Computed values

PBE0-D3(BJ)/SMD//B3LYP-D4 run on the aqueous reaction H2O + Al(NH2)2(NH3)(NHAl(NH2)2(NH3)) → Al(OH)(NH2)2(NH3) + Al(NH2)3(NH3), undissociated molecules at 1 mol/L in pure water, no explicit solvent (remark: checked against only a few measurements) finished: change in Gibbs energy on reaction at 25 °C = -41.9 kJ mol⁻¹
PBE0-D3(BJ)/SMD//B3LYP-D4 run on process H₂O₂ + ZrF₃(OSi(OH)₃) → ZrF₃(OOH) + Si(OH)₄ in the aqueous phase, pure water as a continuum only, non-dissociated solutes at 1 mol/L (remark: checked against only a few measurements) finished: change in Gibbs energy on reaction at 25 °C = 4.2 kJ mol⁻¹
ωB97M-V/SMD//B3LYP-D4 run on process H₂O + TiF₃(OSi(OH)₃) → Si(OH)₄ + TiF₃(OH) in the aqueous phase, pure water as a continuum only, non-dissociated solutes at 1 mol/L (remark: checked against only a few measurements) finished: change in Gibbs energy on reaction at 25 °C = -0.8 kJ mol⁻¹, electronic energy difference ΔE_el (products minus reactants) = 22.0 kJ mol⁻¹
PBE0-D3(BJ)/SMD//B3LYP-D4 run on reaction of [SiH₂(OH)(BH₃)]⁻ with HOCl in water to give [SiH₂(OH)(OBH₃)]⁻ and HCl, pure water as a continuum only, non-dissociated solutes at 1 mol/L (remark: checked against only a few measurements; continuum solvation is poor at so high a charge) finished: change in Gibbs energy on reaction at 25 °C = -374.0 kJ mol⁻¹
ωB97M-V/C-PCM//B3LYP-D4 run on reaction of H₂O₂ with SiCl(OH)₂(NHSiH₃) in water to give SiH₃(NH₂) and SiCl(OH)₂(OOH), pure water as a continuum only, non-dissociated solutes at 1 mol/L (remark: checked against only a few measurements) finished: change in Gibbs energy on reaction at 25 °C = -9.9 kJ mol⁻¹
r²SCAN-D4/SMD//B3LYP-D4 run on reaction of H₂O₂ with Si(OSiH₃)₄ in water to give Si(OOH)(OSiH₃)₃ and SiH₃(OH), pure water as a continuum only, non-dissociated solutes at 1 mol/L (remark: checked against only a few measurements) finished: change in Gibbs energy on reaction at 25 °C = 30.4 kJ mol⁻¹
ωB97M-V/SMD//B3LYP-D4 run on process H₂O₂ + Si(OH)₃(OSc(OH)₂(H₂O)) → Sc(OH)₂(OOH)(H₂O) + Si(OH)₄ in the aqueous phase, pure water as a continuum only, non-dissociated solutes at 1 mol/L (remark: checked against only a few measurements) finished: change in Gibbs energy on reaction at 25 °C = 5.2 kJ mol⁻¹, electronic energy difference ΔE_el (products minus reactants) = 12.5 kJ mol⁻¹
DLPNO-CCSD(T)/CBS//B3LYP-D4 plus ωB97M-V/SMD solvation run on reaction of HOCl with GeH₃(GeH₃) in water to give HCl and GeH₃(OGeH₃), pure water as a continuum only, non-dissociated solutes at 1 mol/L (remark: checked against only a few measurements) finished: change in Gibbs energy on reaction at 25 °C = -262.7 kJ mol⁻¹